Simulation summary

crystal & symmetry & system & functional & remark & result \\
\hline
NW2 & I4_1/amd, no. 141 & Y-on-W substitution (Y(W)) & DFT-r2SCAN & not checked against measurements; the host's order may not be its lowest; the ideal crystal is unstable in this method & solution energy of Y relative to bulk Y and bulk W -1.31 eV \\
glassy SiO_x at x = 1.5 (Si44O66 structural model) & - & one N2 molecule, most stable site in a single supercell, center 3.11 Å from the nearest unperturbed host atom, shortest guest–host distance d(N–O) = 3.08 Å & PBE0-D3(BJ) on r2SCAN+rVV10 geometries & not checked against measurements; the glass is a bond-switching model & dissolution energy (referenced to the free gas, negative if favorable) -0.27 eV \\
CNb & Fm-3m, no. 225 & Bi-on-C substitution (Bi(C)), chemical-potential range limited by precipitation of the pure elements or by vacancies forming spontaneously, without other compounds as competing phases & optB86b-vdW on r2SCAN geometries & not checked against measurements & Bi impurity formation energy in the Nb-rich limit, referenced to bulk Bi 8.63 eV; Bi impurity formation energy in the C-rich limit, referenced to bulk Bi 8.76 eV \\
AlCV2 & P6_3/mmc, no. 194 & interstitial B atom (B(i)), energetically preferred site, surrounded by 3 Al and 3 V, B chemical potential from rhombohedral α-B & DFT-r2SCAN & not checked against measurements & energy of solution ΔE_sol (ZPE not included) 1.82 eV \\